Calculations on the activated complex through which CH3OH oxidatively adds to Ru(CH2CHCH2)2 in the gas phase to yield RuH(CH2CHCH2)2(CH3O) (S = 0 pathway) with ωB97X-D3(BJ) yield a length of the breaking O–H bond of 1.53 angstrom, an order of the breaking oxygen-hydrogen bond from Mayer analysis of 0.23, an incipient Ru–O bond distance of 2.10 angstrom, a BO_Mayer(Ru–O) of the forming bond of 0.49, an incipient Ru–H bond distance of 1.56 angstrom and a BO_Mayer(Ru–H) of the forming bond of 0.65.
Calculations on Co(CH2CHCH2)(CO)2 + CH3OH → CoH(CH2CHCH2)(CH3O)(CO)2 (gas phase, oxidative addition) with ωB97X-D3(BJ) (remark: a species has a lower, rearranged form; the path may end in a higher isomer of the product) yield an O···H distance for the cleaved bond in the product of 3.42 angstrom, an O–H Mayer bond order in the product (broken bond) of 0.03, a Co-O distance in the product (new bond) of 1.95 angstrom, a Mayer bond order (MBO) of the newly formed Co–O bond in the product of 0.70, a Co-H distance in the product (new bond) of 1.47 angstrom and a Mayer bond order (MBO) of the newly formed Co–H bond in the product of 0.81.
With ωB97X-D3(BJ), we obtain for Co(CO)3 + CH3OH → CoH(CH3O)(CO)3 (gas phase, oxidative addition) (remark: the path may end in a higher isomer of the product) an O···H distance for the cleaved bond in the product of 3.30 angstrom, an O–H Mayer bond order in the product (broken bond) of 0.04, a Co-O distance in the product (new bond) of 1.84 angstrom, a Mayer bond order (MBO) of the newly formed Co–O bond in the product of 0.87, a Co-H distance in the product (new bond) of 1.50 angstrom and a Mayer bond order (MBO) of the newly formed Co–H bond in the product of 0.77.